Computed values

## gallium aluminum arsenide Ga<sub>7</sub>AlAs<sub>8</sub> in F-43m, no. 216, Cr-on-Ga substitution, ordered alloy, Wyckoff position 4a, coordinated by 4 As at an average distance of 2.46 Å
r²SCAN results
distance from the Cr atom to its nearest neighbour, As (charge +1): 2.41 Å
displacement of the Cr atom from the lattice site (charge +1): 0.03 Å
distance from the Cr atom to its nearest neighbour, As (charge 0): 2.45 Å
displacement of the Cr atom from the lattice site (charge 0): 0.02 Å
distance from the Cr atom to its nearest neighbour, As (charge -1): 2.46 Å
displacement of the Cr atom from the lattice site (charge -1): 0.01 Å